Simulation summary

We ran HSE06-D3(BJ)//r2SCAN+rVV10 on the reaction Hf* + 4 F* + 2 Htfac(g) → Hf vacancy + HfF2(tfac)2(g) + 2 HF(g) (tfac = trifluoroacetylacetonate) at a top Hf atom (originally bonded to 6 F) on HfF₄ (100) (1.52 nm² cell) (remark: r2SCAN+rVV10 missed its lab check on which materials etch) and found that its overall reaction energy per removed atom is 2.74 eV.

We ran ωB97M-V//r2SCAN+rVV10 on the reaction Zr* + 4 F* + en(g) → Zr vacancy + ZrF4(en)(g) (en = ethylenediamine) at a top Zr atom (originally bonded to 6 F) on β-phase ZrF₄(100) (1.54 nm² cell) (remark: not checked against measurements) and found that its overall reaction energy per removed atom is 1.59 eV.

When the reaction Co* + 2 Cl* + C2H6(g) → CoCl(C2H5)(g) + HCl(g) at the added Co atom (originally bonded to 4 Cl) on CoCl₂(101̄4) with a single CoCl₂ unit added (1.49 nm² cell) is calculated with RPBE//r2SCAN+rVV10 (remark: r2SCAN+rVV10 missed its lab check on which materials etch; another spin state is close in energy; its electronic state is in doubt), the overall reaction energy per removed atom is 2.21 eV.

When the reaction Ti* + 4 F* + 4 SiH4(g) → Ti vacancy + TiH4(g) + 4 SiH3F(g) at a top Ti atom (originally bonded to 4 O and 2 F) on fluorinated anatase TiO2(101), with 10.3 F per nm² (1.16 nm² cell) is calculated with RPBE//r2SCAN+rVV10 (remark: r2SCAN+rVV10 missed its lab check on which materials etch), the overall reaction energy per removed atom is 6.02 eV.